DFT results

vdW-DF-cx predicts that Pd₁₄MgSb (P4/mmm) has an electronic density of states near the Fermi level (within about 0.4 eV) of 1.172 states/eV per atom.
r2SCAN+rVV10 predicts that Te substituting for Sn in alpha-SnO (P4/nmm) (1 in 16) has an electronic density of states near the Fermi level (within about 0.4 eV) of 0.058 states/eV per atom.
r2SCAN predicts that a neutral vacancy on the C sublattice (site 6 of 8) in Ti₃Si₅C₈ (Pm) (32 atoms per supercell, pure elements as reference) has a formation energy E_f of 2.30 eV.
r2SCAN predicts that Au substituting for Mg in MgTe (F-43m) (1 in 27) has a net μ_spin per cell of 1 Bohr magnetons and a largest local spin magnetic moment μ_spin of 0.184 Bohr magnetons.